DFT results

| crystal | system | method | remark | result |
|---|---|---|---|---|
| Ru(0001), with a quarter layer of O in hcp hollows (2×2) | band of the in-plane vibration of H bonded to three Ru (the higher in wavenumber of 2 such; one mode per cell) at the reacting site after the step Pt(MeCp)Me3 → C9H15Pt* + H* (Pt(MeCp)Me3 dissociates at a C-H bond of the ring's methyl), 1.0 nm² cell | rev-vdW-DF2 | such values missed their lab check in r2SCAN+rVV10; the product may have lower forms | harmonic wavenumber 837 cm-1 |
| a-Si3N4 with NH2 and NH surface densities of 4.3 and 4.3 nm⁻² | band of the N-H stretch of NH bonded to two Si (one mode per cell) at the reacting site before the step N-H* + SiMe3(NMe2) → N-SiMe3* + HNMe2, A_cell = 1.2 nm² | r²SCAN+rVV10 | such values missed their lab check in r2SCAN+rVV10; one small patch, and a learned potential made the glass | harmonic wavenumber 3554 cm-1; anharmonic wavenumber (Morse estimate) 3392 cm-1; harmonic wavenumber with D in place of H 2601 cm-1 |